{"formula": "Sn3Ge3N8", "sg": "Pm", "case": "+0.75% biaxial strain in the (100) plane", "xc": "SevenNet-l3i5+D3(BJ) (machine-learned potential)", "energy difference ΔE with respect to the unstrained lattice [meV atom⁻¹]": 0.677, "average of the two in-plane principal stresses (tension taken as positive) [GPa]": 1.002}
{"formula": "InAl3As4", "sg": "P-43m", "case": "+2.25% uniaxial strain along [001]", "xc": "PET-OMAD-S (machine-learned potential)", "energy difference ΔE with respect to the unstrained lattice [meV atom⁻¹]": 2.266, "stress along the uniaxial loading direction (positive for tension) [GPa]": 1.370}